Relaxed structures from a DFT study of CH3CH(CH3)OH adsorbed on Ru(0001) precovered with 5.9 Cl per nm²

They can include metastable forms and reference structures, such as a clean host or a free molecule. Learned potentials proposed many of the starting structures, and made any amorphous part.

A slab (C3Cl6H8ORu64), relaxed in rev-vdW-DF2 with the first 32 atoms held:
82
Lattice="10.8425 0 0 -5.4212 9.3898 0 0 0 25" pbc="T T F"
Ru 0 1.565 6
Ru 2.711 1.565 6
Ru 5.421 1.565 6
Ru 8.132 1.565 6
Ru -1.355 3.912 6
Ru 1.355 3.912 6
Ru 4.066 3.912 6
Ru 6.777 3.912 6
Ru -2.711 6.26 6
Ru 0 6.26 6
Ru 2.711 6.26 6
Ru 5.421 6.26 6
Ru -4.066 8.607 6
Ru -1.355 8.607 6
Ru 1.355 8.607 6
Ru 4.066 8.607 6
Ru 1.355 0.783 8.138
Ru 4.066 0.783 8.138
Ru 6.777 0.783 8.138
Ru 9.487 0.783 8.138
Ru 0 3.13 8.138
Ru 2.711 3.13 8.138
Ru 5.421 3.13 8.138
Ru 8.132 3.13 8.138
Ru -1.355 5.477 8.138
Ru 1.355 5.477 8.138
Ru 4.066 5.477 8.138
Ru 6.777 5.477 8.138
Ru -2.711 7.825 8.138
Ru 0 7.825 8.138
Ru 2.711 7.825 8.138
Ru 5.421 7.825 8.138
Ru 0.016 1.564 10.271
Ru 2.709 1.575 10.298
Ru 5.422 1.571 10.271
Ru 8.132 1.565 10.272
Ru -1.347 3.912 10.269
Ru 1.365 3.911 10.299
Ru 4.066 3.901 10.29
Ru 6.774 3.908 10.27
Ru 0.011 6.245 10.278
Ru 5.424 6.245 10.281
Ru -2.704 6.255 10.254
Ru 2.716 6.258 10.256
Ru -4.061 8.611 10.263
Ru -1.358 8.612 10.265
Ru 1.37 8.61 10.262
Ru 4.066 8.607 10.274
Ru 1.346 0.735 12.338
Ru 4.084 0.768 12.32
Ru 6.755 0.76 12.316
Ru 9.474 0.801 12.313
Ru -0.025 3.129 12.328
Ru 8.142 3.127 12.305
Ru 5.444 3.156 12.343
Ru -1.36 5.491 12.319
Ru 1.375 5.497 12.335
Ru 4.04 5.49 12.324
Ru 6.82 5.483 12.32
Ru -2.707 7.798 12.31
Ru 0.01 7.849 12.294
Ru 2.715 7.812 12.321
Ru 5.441 7.848 12.312
Ru 2.693 3.112 12.378
Cl 9.413 2.454 14.28
Cl -2.582 6.256 14.29
Cl 2.721 6.348 14.277
Cl 0.016 9.355 14.265
Cl -4.841 8.973 14.392
O 2.775 3.15 14.529
Cl 5.709 3.563 14.671
H 3.717 3.281 14.833
H 1.12 2.106 15.089
C 1.928 2.635 15.609
H 0.792 4.477 15.73
H 3.104 0.828 15.841
C 1.355 3.804 16.392
C 2.725 1.659 16.453
H 3.578 2.161 16.937
H 2.155 4.379 16.883
H 2.083 1.24 17.241
H 0.669 3.429 17.166

A slab (C3Cl6H8ORu64), relaxed in rev-vdW-DF2 with the first 32 atoms held:
82
Lattice="10.8425 0 0 -5.4212 9.3898 0 0 0 25" pbc="T T F"
Ru 0 1.565 6
Ru 2.711 1.565 6
Ru 5.421 1.565 6
Ru 8.132 1.565 6
Ru -1.355 3.912 6
Ru 1.355 3.912 6
Ru 4.066 3.912 6
Ru 6.777 3.912 6
Ru -2.711 6.26 6
Ru 0 6.26 6
Ru 2.711 6.26 6
Ru 5.421 6.26 6
Ru -4.066 8.607 6
Ru -1.355 8.607 6
Ru 1.355 8.607 6
Ru 4.066 8.607 6
Ru 1.355 0.783 8.138
Ru 4.066 0.783 8.138
Ru 6.777 0.783 8.138
Ru 9.487 0.783 8.138
Ru 0 3.13 8.138
Ru 2.711 3.13 8.138
Ru 5.421 3.13 8.138
Ru 8.132 3.13 8.138
Ru -1.355 5.477 8.138
Ru 1.355 5.477 8.138
Ru 4.066 5.477 8.138
Ru 6.777 5.477 8.138
Ru -2.711 7.825 8.138
Ru 0 7.825 8.138
Ru 2.711 7.825 8.138
Ru 5.421 7.825 8.138
Ru 0.002 1.558 10.268
Ru 2.714 1.566 10.299
Ru 5.418 1.571 10.272
Ru 8.139 1.562 10.28
Ru -1.357 3.907 10.266
Ru 1.373 3.903 10.276
Ru 4.066 3.902 10.296
Ru 6.781 3.905 10.267
Ru 5.42 6.243 10.27
Ru -2.704 6.259 10.261
Ru 0.001 6.26 10.263
Ru 2.716 6.258 10.267
Ru -4.051 8.619 10.272
Ru -1.351 8.607 10.267
Ru 1.364 8.602 10.268
Ru 4.059 8.61 10.275
Ru 1.324 0.796 12.342
Ru 4.085 0.758 12.329
Ru 6.774 0.753 12.307
Ru 9.512 0.788 12.336
Ru -0.009 3.14 12.304
Ru 5.461 3.147 12.34
Ru 8.104 3.134 12.331
Ru -1.343 5.474 12.309
Ru 1.338 5.477 12.305
Ru 4.039 5.495 12.334
Ru 6.795 5.495 12.312
Ru -2.719 7.811 12.319
Ru -0.003 7.837 12.312
Ru 2.722 7.79 12.334
Ru 5.443 7.817 12.287
Ru 2.728 3.116 12.374
Cl -0.078 4.777 14.311
Cl -3.912 7.015 14.29
Cl -0.03 9.277 14.278
Cl -0.06 0.886 14.394
Cl 6.838 3.166 14.399
Cl 3.375 6.688 14.391
O 2.647 3.19 14.56
H 1.776 3.464 14.913
H 4.393 2.317 15.098
H 2.59 0.679 15.567
C 3.495 2.651 15.634
H 4.362 4.59 16.064
C 2.815 1.469 16.297
C 3.85 3.774 16.59
H 1.876 1.774 16.787
H 3.479 1.048 17.067
H 2.947 4.177 17.077
H 4.518 3.392 17.376

A slab (C3Cl6H8ORu64), relaxed in rev-vdW-DF2 with the first 32 atoms held:
82
Lattice="10.8425 0 0 -5.4212 9.3898 0 0 0 25" pbc="T T F"
Ru 0 1.565 6
Ru 2.711 1.565 6
Ru 5.421 1.565 6
Ru 8.132 1.565 6
Ru -1.355 3.912 6
Ru 1.355 3.912 6
Ru 4.066 3.912 6
Ru 6.777 3.912 6
Ru -2.711 6.26 6
Ru 0 6.26 6
Ru 2.711 6.26 6
Ru 5.421 6.26 6
Ru -4.066 8.607 6
Ru -1.355 8.607 6
Ru 1.355 8.607 6
Ru 4.066 8.607 6
Ru 1.355 0.783 8.138
Ru 4.066 0.783 8.138
Ru 6.777 0.783 8.138
Ru 9.487 0.783 8.138
Ru 0 3.13 8.138
Ru 2.711 3.13 8.138
Ru 5.421 3.13 8.138
Ru 8.132 3.13 8.138
Ru -1.355 5.477 8.138
Ru 1.355 5.477 8.138
Ru 4.066 5.477 8.138
Ru 6.777 5.477 8.138
Ru -2.711 7.825 8.138
Ru 0 7.825 8.138
Ru 2.711 7.825 8.138
Ru 5.421 7.825 8.138
Ru 0.005 1.568 10.263
Ru 2.708 1.57 10.265
Ru 5.436 1.567 10.262
Ru 8.132 1.565 10.274
Ru -1.339 3.912 10.271
Ru 1.353 3.922 10.298
Ru 4.067 3.919 10.271
Ru 6.777 3.913 10.272
Ru 2.71 6.248 10.29
Ru -2.702 6.26 10.269
Ru 0.01 6.258 10.299
Ru 5.418 6.256 10.27
Ru -4.059 8.603 10.254
Ru -1.344 8.592 10.278
Ru 1.361 8.605 10.256
Ru 4.068 8.593 10.281
Ru 1.359 0.755 12.31
Ru 4.076 0.806 12.294
Ru 6.78 0.769 12.321
Ru 9.506 0.806 12.312
Ru -0.009 3.083 12.338
Ru 2.728 3.116 12.32
Ru 5.4 3.108 12.316
Ru 8.119 3.149 12.313
Ru -1.381 5.477 12.328
Ru 4.089 5.504 12.343
Ru 6.786 5.474 12.305
Ru -2.716 7.839 12.319
Ru 0.019 7.845 12.335
Ru 2.685 7.838 12.324
Ru 5.465 7.83 12.32
Ru 1.338 5.459 12.378
Cl 4.082 2.313 14.265
Cl 8.059 4.801 14.28
Cl -3.937 8.603 14.29
Cl 1.365 8.696 14.277
Cl -0.775 1.93 14.392
O 1.42 5.499 14.529
Cl 4.353 5.911 14.671
H 2.362 5.631 14.832
H -0.235 4.454 15.091
C 0.573 4.985 15.61
H -0.564 6.826 15.729
H 1.753 3.18 15.842
C 0.001 6.154 16.391
C 1.372 4.01 16.454
H 2.224 4.514 16.938
H 0.8 6.73 16.882
H 0.731 3.59 17.242
H -0.684 5.78 17.167

A slab (C3Cl6H8ORu64), relaxed in rev-vdW-DF2 with the first 32 atoms held:
82
Lattice="10.8425 0 0 -5.4212 9.3898 0 0 0 25" pbc="T T F"
Ru 0 1.565 6
Ru 2.711 1.565 6
Ru 5.421 1.565 6
Ru 8.132 1.565 6
Ru -1.355 3.912 6
Ru 1.355 3.912 6
Ru 4.066 3.912 6
Ru 6.777 3.912 6
Ru -2.711 6.26 6
Ru 0 6.26 6
Ru 2.711 6.26 6
Ru 5.421 6.26 6
Ru -4.066 8.607 6
Ru -1.355 8.607 6
Ru 1.355 8.607 6
Ru 4.066 8.607 6
Ru 1.355 0.783 8.138
Ru 4.066 0.783 8.138
Ru 6.777 0.783 8.138
Ru 9.487 0.783 8.138
Ru 0 3.13 8.138
Ru 2.711 3.13 8.138
Ru 5.421 3.13 8.138
Ru 8.132 3.13 8.138
Ru -1.355 5.477 8.138
Ru 1.355 5.477 8.138
Ru 4.066 5.477 8.138
Ru 6.777 5.477 8.138
Ru -2.711 7.825 8.138
Ru 0 7.825 8.138
Ru 2.711 7.825 8.138
Ru 5.421 7.825 8.138
Ru 5.429 1.549 10.266
Ru 0.008 1.567 10.26
Ru 2.714 1.567 10.261
Ru 8.134 1.562 10.263
Ru -1.357 3.906 10.274
Ru 1.359 3.911 10.265
Ru 4.059 3.925 10.272
Ru 6.794 3.915 10.278
Ru -2.71 6.257 10.278
Ru 0.013 6.267 10.272
Ru 2.716 6.26 10.301
Ru 5.428 6.252 10.268
Ru -4.056 8.601 10.264
Ru -1.353 8.601 10.266
Ru 1.363 8.595 10.3
Ru 4.059 8.595 10.277
Ru 1.344 0.779 12.306
Ru 4.055 0.802 12.308
Ru 6.803 0.802 12.328
Ru 9.515 0.784 12.303
Ru 0.009 3.143 12.314
Ru 2.724 3.118 12.321
Ru 5.403 3.121 12.285
Ru 8.127 3.088 12.338
Ru -1.348 5.451 12.311
Ru 1.34 5.455 12.329
Ru 4.103 5.496 12.345
Ru 6.757 5.479 12.336
Ru -2.682 7.831 12.329
Ru -0.038 7.842 12.343
Ru 5.438 7.836 12.311
Ru 2.695 7.818 12.382
Cl 0.083 0.086 14.275
Cl 3.928 2.325 14.287
Cl 0.022 4.582 14.277
Cl 7.478 1.939 14.422
Cl 5.499 5.591 14.384
Cl -1.428 7.862 14.398
O 2.753 8.011 14.602
H 2.716 8.982 14.74
H 0.98 7.034 15.072
H 2.875 5.466 15.414
C 1.873 7.375 15.614
C 2.611 6.19 16.196
H 0.92 9.244 16.182
C 1.481 8.417 16.642
H 3.531 6.511 16.706
H 1.961 5.679 16.923
H 2.37 8.822 17.152
H 0.833 7.956 17.401
